DFT results

Crystal  Symmetry  Case  Method  Remark  Result
amorphous Ga-Zn oxide (Ga:Zn = 2:1)  -  Ga atom (with a share of the trapped electrons; neighbours O at 1.88, 1.88 and 1.89 Å; nearest metal Ga at 2.39 Å; 1.35 Å from the defect) at an O vacancy (charge 0; the missing O was bonded to 3 Ga; nearest metals Ga at 1.4 Å, Ga at 1.9 Å, Ga at 2.7 Å, Zn at 3.2 Å and Ga at 3.5 Å)  LAK on r2SCAN geometries  such values missed their lab check; a learned potential made the glass  quadrupole interaction constant C_Q of the ⁷¹Ga nucleus -20.5 MHz; electric field gradient asymmetry parameter 0.40
indium zinc oxide (amorphous, 1 In per 3 Zn)  -  Zn atom (bonded to 4 O; 1.80 Å from the defect) at an O vacancy (charge +2; the missing O was bonded to 4 Zn; nearest metals Zn at 1.8 Å, Zn at 1.9 Å, Zn at 2.0 Å, Zn at 2.1 Å and Zn at 3.0 Å)  LAK on r2SCAN geometries  such values missed their lab check; a learned potential made the glass; the sign means little, as η is near 1  C_Q (e²qQ/h) of ⁶⁷Zn 7.4 MHz
h-BN  P63/mmc  Al on B's site next to C on B's site, at the measured lattice, charge +1, C1 symmetry  PBEsol  -  average C–N bond length over 2 bonds to the defect C 1.352 Å
C-type yttrium(III) oxide  -  vacancy on the yttrium sublattice complexed with zirconium substituting for yttrium, charge -2, on the Y site with 6 O at 2.28 Å and the Y site with 6 O at 2.25 to 2.33 Å, atom: O with 3 Y at 2.13 to 2.24 Å, 2.6 Å from the defect  HSE06 ΔSCF on r2SCAN geometries  such values missed their lab check  O 1s core-level binding energy shift from the defect-free crystal -1.32 eV
hydroxylated α-cristobalite SiO2(101) (single silanols, 4.9 OH/nm²)  -  band of the antisymmetric deformation of CH3 bonded to O (4 modes per cell) at the reacting site after the step O-Hf(OMe)3* + H2O → O-Hf(OH)(OMe)2* + MeOH (earlier: Hf(OMe)4 monomer binds at O-H and loses OMe as MeOH), 1.6 nm² supercell  r2SCAN+rVV10  not checked against measurements; the product may have lower forms  infrared intensity I⊥ (per cell, field perpendicular to the surface plane) 7.6 km/mol
a-InGaZnO (In:Ga:Zn = 2:1:3)  -  O atom (neighbours Ga at 1.88 Å (which has 4 O), Zn at 2.07 Å (4 O), Zn at 2.10 Å (4 O), In at 2.17 Å (6 O)), quenched, defect-free, sample ID 2, 1 eV broadening applied, energy calibrant: measured ZnO peak  r2SCAN with a full core hole  such values missed their lab check; a learned potential made the glass  O K-edge absorption onset at a cross section of 0.25 Mb 532.37 eV; O K-edge XAS intensity-weighted average energy (IWAE, 528–548 eV) 538.47 eV; oxygen K-edge absorption peak energy (1st of 4 peaks) 534.3 eV; absorption peak position E_peak at the O K edge (peak 2 of 4) 535.5 eV; O K-edge absorption peak energy (3rd of 4 peaks) 537.6 eV; O K-edge XAS peak position (4th of 4 peaks) 545.1 eV
bare p(2×2)-reconstructed Si(100) with tilted dimers  -  reaction SiMe3(NHSiMe3) → SiMe3* + NHSiMe3* (dissociative adsorption), 1.18 nm² surface cell  r2SCAN+rVV10  its k-points omit Γ, so the gap may be too wide  vacuum-aligned highest occupied eigenvalue of the initial slab -5.35 eV; E_LUMO − E_vac of the slab before reaction -4.90 eV
monolayer 1T-PtSe2 (free-standing) containing NO_Se  -  -  HSE06  -  ground-state charge for electron chemical potential at midgap 0.00 e; q_max (stable charge states) 1 e; lowest stable charge state -1 e
indium zinc oxide (amorphous, 2 In per 1 Zn)  -  In atom (bonded to 5 O; 3.14 Å from the defect) at interstitial H (charge -1; as a hydroxyl; nearest metals Zn at 2.4 Å, In at 2.8 Å, In at 2.9 Å, In at 3.0 Å and In at 3.1 Å)  HSE06 on r2SCAN geometries  such values missed their lab check, which had only other elements; a learned potential made the glass; metals trap two of the electrons, and in HSE06 such forms are almost never as stable as charge +1  nuclear quadrupole interaction constant C_Q(¹¹⁵In) -270 MHz
ZnO in the flat-layer P6_3/mmc-type hexagonal structure (planarity imposed), cation sites 12.5% occupied by Ga and 6.25% vacant for charge neutrality  -  no applied stress, one SQS realization with cell contents Zn39Ga6O48  r2SCAN+rVV10  not checked against measurements  ΔE relative to wurtzite 63.0 meV per formula unit
rock-salt magnesia  -  sodium substituting for magnesium complexed with nitrogen substituting for oxygen, charge +3, spin 1/2, about C1 symmetry, nucleus: Na with 5 O at 2.13 to 2.27 Å and 1 N at 2.31 Å, part of the defect, 2.31 Å from the atom with the most spin  PBEsol on HSE06 geometries  the isotropic part lacks core polarization  isotropic part of the sodium-23 hyperfine tensor -3.55 MHz; anisotropic HFCC b for Na-23 (A_parallel = a + 2b) 0.62 MHz
6-layer stack of WS2 in AbA BcB CaC AbA CaC AbA stacking  -  site letters run upward through the stack, cations lowercase and anions uppercase  rev-vdW-DF2  not checked against measurements; this method probably binds layers somewhat too strongly  interlayer adhesion energy per interface 22.58 meV/Å²
magnesium aluminum oxide spinel  -  iridium substituting for magnesium  DD-RSH-CAM  -  nearest-neighbour distance dNN of Ir (neighbour: O), charge +3 1.82 Å; displacement of Ir from the lattice site in charge state +3 0.04 Å; nearest-neighbour distance dNN of Ir (neighbour: O), charge +2 1.90 Å; displacement of Ir from the lattice site in charge state +2 0.14 Å; nearest-neighbour distance dNN of Ir (neighbour: O), charge +1 1.93 Å; displacement of Ir from the lattice site in charge state +1 0.16 Å
*N2O → *NO + *N on Ru(0001) predosed with chlorine to 5.9 atoms nm⁻²  -  1.02 nm² surface supercell  optB88-vdW//rev-vdW-DF2  the same calculation in rev-vdW-DF2 missed its lab check on clean surfaces' barriers  activation barrier relative to the adsorbed reactant 0.16 eV; reverse activation barrier from the separately adsorbed products 2.11 eV; transition-state energy relative to the gas-phase reactant -0.62 eV; ETS(covered) − ETS(clean), both relative to the gas phase 0.53 eV
clean β-Ga2O3(010) surface  -  surface Ga atom (bonded to 3 O, and to Cl of the adsorbate; 0.1 Å below the adsorbate-free surface's top heavy atom; Ga-O 1.76 to 1.87 Å, Ga-adsorbate Cl 2.41 Å; one of 2 alike) beside reacted SiHCl3 (split into Cl2HSi (on Ga and O) and Cl (on Ga)), coverage 0.73 × 10¹⁴ cm⁻²  r2SCAN ΔSCF on r2SCAN+rVV10 geometries  its lab check passed, but had no case like this; the surface is metastable, as it has a lower form; its calibration, in a metal, may not carry over; other products may be lower  Ga 2p3/2 BE (vs. E_vac of the adsorbate-free surface, one-point calibration to experiment) 1123.29 eV
interfacial Si dangling bond (O₂Si back-bonds) at the Si(110)/SiO2 interface  -  1.4 Å into the amorphous SiO2 from interface 1, total charge 0, reaction: Si-H + HCl → Si-Cl + H2  RPBE + transition-state theory with a kT/h prefactor  one path at one site in one model; the products have a lower arrangement; not checked against measurements  log10 of the reverse-reaction rate per second with zero-point vibrational energy correction, 125 °C -6.2; log10 of the reverse-reaction rate per second with zero-point vibrational energy correction, 400 °C 1.9